{"compound": "HfPtSe2Te2", "system": "two-dimensional (2D) nanosheet", "method": "DFT (PBEsol)", "N(E) within ~0.4 eV of E_F [states/eV per atom]": 0.257}
{"compound": "Mo3ReS6Se2", "space_group": "Cm", "system": "Cl-for-S substitution (ClS) (site 1 of 6), 16.7% Cl doping", "method": "PBE+D3(BJ)", "N(E) within ~0.4 eV of E_F [states/eV per atom]": 0.197}
{"compound": "CGeSi2", "space_group": "P3m1", "method": "GFN1-xTB (tight binding)", "N(E) within ~0.4 eV of E_F [states/eV per atom]": 0.163}
{"compound": "WTiMo2S8", "space_group": "P-6m2", "system": "neutral Ar interstitial, 36-atom cell", "method": "rev-vdW-DF2", "N(E) within ~0.4 eV of E_F [states/eV per atom]": 0.171}